{"compound": "gaseous AuMe(CNMe)⁺", "system": "doublet, cation of: methyl(methyl isocyanide)gold", "method": "ωB97X-D3(BJ)", "stockholder (Hirshfeld) charge on Au [e]": 0.51, "Hirshfeld charge on the CH₃ ligand [e]": 0.16, "Hirshfeld charge on the methyl isocyanide ligand [e]": 0.34, "Hirshfeld spin on Au": 0.43, "sum of Hirshfeld atomic spin populations over the methyl ligand": 0.56, "Hirshfeld spin population on the methyl isocyanide ligand": 0.02}
{"compound": "gaseous AuO⁺", "system": "triplet, cation of: gold monoxide", "method": "ωB97X-D3(BJ)", "stockholder (Hirshfeld) charge on Au [e]": 0.83, "stockholder (Hirshfeld) charge on O [e]": 0.17, "Hirshfeld spin on Au": 0.28, "Hirshfeld spin on O": 1.72}